Crystal & Symmetry & Case & Method & net spin magnetic moment per cell [Bohr magnetons] & Largest atomic spin magnetic moment [Bohr magnetons] \\
\hline
MgV$_{2}$O$_{6}$ & C2/m & O-site P (5-fold site), site fraction 1/36 & PBEsol & 1 & 0.542 \\